Simulation summary

| Crystal | Symmetry | Functional | Result |
|---|---|---|---|
| CsCuC2 | P4/mmm | DFT-PBEsol | E_form 0.37 eV atom⁻¹ |
| LiMnC₂O₆ | No. 148 | vdW-DF-C09 | density of electronic states g(E) within roughly 0.2 eV on either side of the Fermi level 0.536 states/eV per atom; spin polarization near EF 100 %; maximum local spin moment 3.642 μB |